Simulation summary

Compound & Space group & Case & Functional & Result \\
\hline
Zn2Te3O8 & C2/c, No. 15 & temperature: 300, mass of: Zn, mass: 24.3 & Boltzmann equation in r2SCAN, with Zn's mass set to 24.3 & average lattice thermal conductivity at 300 K (BTE, r2SCAN) with the atomic mass of one element changed 2.06 W m-1 K-1; lattice thermal conductivity along the most conductive direction at 300 K (BTE, r2SCAN, atomic mass of one element changed) 2.55 W m-1 K-1; r2SCAN BTE phonon thermal conductivity κph in the direction of poorest heat conduction at 300 K, with one element assigned a different mass 1.80 W m-1 K-1; r2SCAN-BTE phonon thermal conductivity anisotropy factor (highest/lowest direction) at 300 K after changing the atomic mass of one element 1.42; κ_lat (avg., isotopically pure, 300 K, r2SCAN-BTE, mass of one element modified) 2.07 W m-1 K-1; mean fractional linewidth ⟨Γ/ω⟩ at T = 300 K from the phonon BTE (r2SCAN, one element assigned a different mass) 3.73 % \\
SrGa2As2 & P21/c & - & r2SCAN+rVV10 & magnetization M 0.00 μB/atom \\
Cs3Mo2Br9 & P63/mmc & - & r2SCAN+U+rVV10 with independent particles and r2SCAN+U+rVV10's gap & Abbe number Vd 16.2; ε∞ (IPA) 3.88 \\
dimolybdenum trioxide (Mo2O3) & R-3c, No. 167 & temperature: 300, mass of: O, mass: 40.0 & Boltzmann equation in the hybrid HSE06, with O's mass set to 40 & average phonon linewidth-to-frequency ratio at 300 K from the HSE06 Boltzmann transport equation with the mass of one element altered 0.28 %; relative coherence contribution to the lattice thermal conductivity at 300 K (BTE, HSE06, mass of one element modified) 0.56 %; four-phonon scattering fraction for heat-carrying phonons at 300 K (BTE, HSE06, one element's mass changed) 1.5 %; MFP above which phonons carry half of the heat at 300 K (HSE06 Boltzmann transport, mass of one element altered) 58.7 nm \\
Zn5SeS4 & I-4m2, No. 119 & - & r2SCAN & mass density 4.39 g/cm3; energy above the lowest-energy combination of other phases 6 meV atom⁻¹; E_coh 3.11 eV per atom \\
Mg2CdZnSe4 (magnesium cadmium zinc selenide) & I-4, No. 82 & temperature: 300 & Boltzmann equation in r2SCAN & mean phonon thermal conductivity at 300 K calculated with the r2SCAN functional 7.2 W m-1 K-1; lattice thermal conductivity along the least conductive direction at 300 K (BTE, r2SCAN) 6.88 W m-1 K-1; anisotropy factor κ_lat(max)/κ_lat(min) at T = 300 K from the BTE with the r2SCAN meta-GGA 1.08; average frequency-normalised phonon linewidth at 300 K (Boltzmann transport, r2SCAN) 0.92 %; wave-like tunneling fraction of the lattice thermal conductivity at 300 K from the Boltzmann transport equation with r2SCAN 1.28 % \\
UGeTe4 & Cmc21 & - & r2SCAN & modulus of rigidity 11 GPa; elastic modulus 28 GPa \\
intermetallic YHg3 & P6_3/mmc, No. 194 & - & r2SCAN & mass density 12.27 g/cm3; energy above the lowest-energy combination of other phases -42 meV atom⁻¹; E_coh 1.80 eV per atom; Fermi-level density of states 0.46 per eV per atom \\